Calculations on δ-MgB2H8 with DFT (PBEsol) yield a harmonic mean of the directional hole effective masses of 2.079 mₑ. With DFT (LDA), we obtain for Tl5Cl4I (No. 123) a harmonic mean of the directional hole effective masses of 0.765 mₑ. Calculations on In2SeS (No. 187) with PBE+D3(BJ) yield a harmonic mean of the directional hole effective masses of 0.174 mₑ, a G_VRH of 14.93 GPa, a Young's modulus (Voigt–Reuss–Hill average) of 38.08 GPa, an elastic constant C11 of 67.42 GPa and an elastic constant C12 of 22.47 GPa. With PW91, we obtain for cubic AlN (No. 216) (+2% biaxial (111) strain at constant perpendicular cell length) a harmonic mean of the directional hole effective masses of 0.640 mₑ, an energy difference ΔE with respect to the unstrained lattice of 12.75 meV per atom and a mean biaxial stress (tension positive) of 9.340 GPa. With r2SCAN+rVV10, we obtain for InGa3S4 (No. 156) a harmonic mean of the directional hole effective masses of 0.451 mₑ. Calculations on AlGaP2 (No. 115) with DFT (PBEsol) yield a harmonic mean of the directional hole effective masses of 0.271 mₑ. Calculations on Cs4CdPb3Br12 (No. 229) (+2.4% biaxial strain parallel to (001)) with DFT (PBEsol) yield a harmonic mean of the directional hole effective masses of 0.296 mₑ, an energy difference ΔE with respect to the unstrained lattice of 6.893 meV per atom and a mean biaxial stress (tension positive) of 1.175 GPa. Calculations on Ge3Si3N8 (No. 174) (-2% biaxial strain parallel to (0001)) with DFT (PBEsol) (remark: doubtful) yield a harmonic mean of the directional hole effective masses of 1.278 mₑ and an energy difference ΔE with respect to the unstrained lattice of 13.67 meV per atom. With vdW-DF-C09, we obtain for Mg3ZnO4 (No. 12) (-3.6% biaxial (001) strain at constant perpendicular cell length) (remark: doubtful) a harmonic mean of the directional hole effective masses of 1.481 mₑ. With BLYP, we obtain for B2AsSb (No. 160) (using the B2PSb cell parameters) a harmonic mean of the directional hole effective masses of 0.235 mₑ. With PBE+D4, we obtain for Mg3Zn5S7Se (No. 156) a harmonic mean of the directional hole effective masses of 0.447 mₑ. Experimentally, CdSe (P63mc) has a hole mass of 0.6 m_e (density-of-states). Calculations on cadmoselite (CdSe) with DFT (PBE) yield a harmonic mean of the directional hole effective masses of 0.196 mₑ. Calculations on LiCu3O2 (R-3m) (at 2.5 GPa) with DFT (PBEsol) yield a harmonic mean of the directional hole effective masses of 0.459 mₑ. Calculations on CoRh2O4 (No. 227) (+2% biaxial (001) strain at constant perpendicular cell length) with DFT (r2SCAN) (remark: doubtful) yield a harmonic mean of the directional hole effective masses of 1.464 mₑ and an energy difference ΔE with respect to the unstrained lattice of 10.67 meV per atom. Calculations on Sn5ZnO6 (No. 99) with optB88-vdW yield a harmonic mean of the directional hole effective masses of 1.401 mₑ. Calculations on RbCa2AsSe (No. 119) with DFT (r2SCAN) yield a harmonic mean of the directional hole effective masses of 1.368 mₑ.